Calculated properties

[DD-PBE0 on HSE06 geometries] diamond cubic Si (Fd-3m, No. 227), Sb-Si pair (Sb_{Si}–Si_{i}), charge 0, spin 1/2, about Cs symmetry, nucleus: Si with 4 Si at 2.33 to 2.36 Å, 5.25 Å from the atom with the most spin, mean of 2 alike: net spin within the atom's Voronoi cell = 0.014 electrons